At the LDA level, Mg$_{3}$SeTe$_{2}$ [P3m1] ((0001) plane strained biaxially by -0.5%) shows an atomic volume of 30.4 Å3/atom. At the PBEsol level, Ca$_{3}$BN$_{3}$ [P4/mmm] shows a computed smallest direct gap of 0.514 eV. At the PBE level, trigonal HfZrSnO6 [P3m1] (at 7.5 GPa) shows an electron effective mass m* of 0.73 mₑ. According to PBEsol, Cd$_{4}$SiS$_{6}$ [Cc] (sheared by +1.8% between the [010] and [100] axes) has a computed band gap of 1.42 eV. Measurements on unstrained Cd4SiS6 (monoclinic, Cc) find a band gap of 2.75 eV.